| formula | space group | theory | result |
|---|---|---|---|
| C₁₃H₁₄MnNO₃ | C2 | r2SCAN+rVV10 | bulk modulus 13 GPa |
| MgPtAuZn | F-43m | r2SCAN | interband part of Im ε(ω) at a photon energy of 3 eV 7.6; interband part of Im ε(ω) at a photon energy of 5 eV 4.2 |
| Ni₅SiP | P4/mmm | r2SCAN | σ_abs/V for a small spherical nanoparticle in water at λ = 400–700 nm 20 μm²/μm³; σ_abs/V for a small spherical nanoparticle in water at λ = 700–1350 nm 3.6 μm²/μm³ |
| NaLiPuS3 | P21/m | r2SCAN | avg. Bader vol. (Na) 9.2 Å^3; avg. Bader vol. (Li) 4.0 Å^3; avg. Bader vol. (Pu) 18.9 Å^3; avg. Bader vol. (S) 32.6 Å^3 |
| Cs₃Rb₃CaCl₈ | R-3m | r2SCAN+rVV10 | Rb quadrupolar coupling constant C_Q (absolute value) 10.7 MHz; highest NQR transition frequency for Rb 5.60 MHz; EFG V_zz (Ca) 0.192 ×10²¹ V/m²; asymmetry parameter of the electric field gradient at Ca 0.00; Ca quadrupolar coupling constant C_Q (absolute value) 0.190 MHz; highest NQR transition frequency for Ca 0.041 MHz |
| Ti2Mn2Fe2GeSi | P-4m2 | r2SCAN | magnetic moment at the Mn site 3.28 μ_B; magnetic moment at the Fe site 2.48 μ_B |
| RhF3 | Fd-3m | r2SCAN | density of states effective mass for electrons 5.2 m0; N_C (300 K) 3e+20 per cm³; energy separation between the two lowest conduction bands 0.00 eV; m_h 4.8 m0; hole density-of-states effective mass 15 m0; VB effective density of states at 300 K 1.4e+21 per cm³ |
| Sn₂Se₂S | Cmc2₁ | r2SCAN+rVV10 | EFG V_zz (S) 5.29 ×10²¹ V/m²; asymmetry parameter of the electric field gradient at S 0.38; S quadrupolar coupling constant C_Q (absolute value) 8.88 MHz; highest NQR transition frequency for S 4.55 MHz |
| MoFeGe | F-43m | r2SCAN shifted to the HSE06 gap | 589 nm absorption coefficient due to k-conserving transitions 110 per μm; limiting efficiency of a 0.5-micrometre-thick solar cell based on the direct absorption spectrum 8.8 % |
| SrAs | P-6m2 | r2SCAN+rVV10 | valence-band separation E_v1 − E_v2 0.00 eV |
| Ir | P4₂/mnm | r2SCAN | interband part of Im ε(ω) at a photon energy of 3 eV 21; interband part of Im ε(ω) at a photon energy of 5 eV 8.4 |
| Ti₄WZn₃ | P4/mmm | r2SCAN | Fermi-level DOS including spin-orbit effects 0.58 per eV per atom; cohesion energy calculated with SO coupling 4.01 eV per atom |